Q: What does r2SCAN+rVV10 give for wurtzite ZnO with Sr on 33.3% of the cation sites (stress-free, one quasi-random Zn32Sr16O48 cell, single domain) (remark: this method missed its lab check; uncertain, as one strain is very soft; linear only in small strains)?
A: The piezoelectric charge constant d33 is 42.3 pm/V, the piezoelectric charge constant d31 is -25.9 pm/V and the piezoelectric charge constant d15 is -40.1 pm/V.

Task: estimate the r2SCAN+rVV10 result for polar orthorhombic (Pca21) HfO2 with Ta on 12.5% of the cation sites and N on 6.25% of the anion sites (stress-free, one quasi-random Hf28Ta4O60N4 cell, single domain, axis 1 the long one and 3 along the polarization as counted from fluorite) (remark: not checked against measurements).
Answer: piezoelectric charge constant d33 -1.3 pm/V, piezoelectric charge constant d31 -3.3 pm/V, piezoelectric charge constant d32 -1.9 pm/V, piezoelectric charge constant d15 -3.3 pm/V, piezoelectric charge constant d24 7.1 pm/V and effective d33,f of a film clamped by its substrate, along c -2.84 pm/V